{"compound": "AlN", "space_group": "P63mc", "system": "wurtzite structure, in uniaxial strain normal to (10-10), lateral lattice held", "method": "RPBE", "true tensile stress σ at ε = 1.2% [GPa]": 4.29, "true tensile stress σ at ε = 3% [GPa]": 10.4, "true tensile stress σ at ε = 6% [GPa]": 19.7, "true tensile stress σ at ε = 9% [GPa]": 27.7, "true tensile stress σ at ε = 12% [GPa]": 34.2, "true tensile stress σ at ε = 15% [GPa]": 38.6}
{"compound": "Si", "space_group": "Fd-3m", "system": "uniaxial tension along [111] superimposed on a constant hydrostatic pressure of 4 GPa, other stress components relaxed, stress and strain relative to the hydrostatic state", "method": "DFT (r2SCAN)", "true tensile stress σ at ε = 1% [GPa]": 2.04, "true tensile stress σ at ε = 2.5% [GPa]": 5.03, "true tensile stress σ at ε = 5% [GPa]": 9.82, "true tensile stress σ at ε = 7.5% [GPa]": 14.2, "true tensile stress σ at ε = 10% [GPa]": 18.1, "true tensile stress σ at ε = 12.5% [GPa]": 21.4}